First-principles data

According to r²SCAN on HSE06 geometries, Zr-site Y in monoclinic ZrO2 [P21/c] (charge +1, spin 1, about C1 symmetry, nucleus: O with 2 Zr at 2.12 to 2.14 Å, 1 O at 2.26 Å and 1 Y at 2.26 Å, 2.65 Å from the atom with the most spin) (remark: a lower, rearranged state exists) has a ¹⁷O quadrupole coupling constant of -8.03 MHz and a site spin magnetisation (Voronoi-cell integration) of 0.448 electrons.
At the r²SCAN on HSE06 geometries level, N on O's site next to Ta on Hf's site in HfO2 [Pca21] (charge +1, spin 1/2, on the O site with 3 Hf at a mean 2.10 Å, about C1 symmetry, nucleus: O with 1 Ta at 2.07 Å and 2 Hf at 2.08 to 2.18 Å, 2.63 Å from the atom with the most spin) (remark: the electron may be partly the host's own) shows a ¹⁷O quadrupole coupling constant of 1.80 MHz and a site spin magnetisation (Voronoi-cell integration) of 0.039 electrons.